Crystal	Space group	Method	Remark	Result
monoclinic IO2F	No. 9	DFT-LDA	doubtful: it relaxed to a cell whose proportions differ from the given one's by over 8%	lowest optical phonon at the zone centre (negative if imaginary) 72.42 cm⁻¹
tetragonal Y2TaVO8	No. 119	r2SCAN meta-GGA	-	volume 14 Å³/atom